Simulation summary

1. single Ti atom adsorbed at an A-type, square-microfaceted step of Pt(111): r2SCAN+rVV10 (remark: the slab's magnetism may be an artefact) E(step foot) − E(terrace) -1.221 eV
2. single Pt atom adsorbed at an A-type, square-microfaceted step of Al(111): RPBE (remark: the adatom is metastable, as it's lower once it enters or rearranges the surface) E(step foot) − E(terrace) -0.952 eV
3. lone Al adatom at a step of Au(100) whose edge runs along a close-packed row: r2SCAN+rVV10 E(step foot) − E(terrace) -0.079 eV
4. lone Ag adatom at a step of Ni(100) whose edge runs along a close-packed row: RPBE E(step foot) − E(terrace) -0.246 eV
5. a single Ni adatom at an A step (with a square microfacet) of Pd(111): r2SCAN+rVV10 (remark: the slab's magnetism may be an artefact) E(step foot) − E(terrace) -0.855 eV